We ran PBEsol on AgZnVSO3 [P1] and found that its formation energy from the elements is -1.38 eV/atom. When Ti2Cs2O5 [C2/m] is calculated with WC (remark: doubtful: it includes the strain energy of another functional's geometry), the formation energy from the elements is -2.74 eV/atom. We ran HSE06 on IrCo2Si3 [P4/mmm] and found that its formation energy from the elements is -0.23 eV/atom. When AgPtCd2 [P4/mmm] is calculated with r2SCAN, the formation energy from the elements is -0.23 eV/atom. We ran PBEsol+SOC on RhAcH6 [R-3m] and found that its formation energy from the elements is -0.53 eV/atom. We ran SG4 on Ga2Ag2SSe3 [C2] and found that its formation energy from the elements is -0.41 eV/atom. When ordered PtGe0.5Si0.5 [Pmn21] is calculated with SCAN, the formation energy from the elements is -0.72 eV/atom. We ran LDA on GaIn3PAs3 [P3m1] and found that its formation energy from the elements is -0.21 eV/atom. We ran MACE-MPA-0 (machine-learned potential) on Hf2Pd3Ag [P4mm] and found that its formation energy from the elements is -0.67 eV/atom. When LaGaSi [Pmmm] is calculated with PBEsol, the formation energy from the elements is -0.76 eV/atom. When Pb2Be2PAs3 [C2] is calculated with N12, the formation energy from the elements is 0.06 eV/atom. When LiInGe2O6 [R3] is calculated with r2SCAN+rVV10, the formation energy from the elements is -1.89 eV/atom. When NiNbGe [F-43m] is calculated with RPA@r2SCAN, the formation energy from the elements is -0.27 eV/atom. We ran r2SCAN on Al2In3SbS6 [C2/m] and found that its formation energy from the elements is -0.67 eV/atom. When Cs2RbAs [Fm-3m] is calculated with PET-MAD-S 1.6 (machine-learned potential), the formation energy from the elements is -0.34 eV/atom. When GaInV4C2 [P-6m2] is calculated with PBEsol, the formation energy from the elements is -0.51 eV/atom.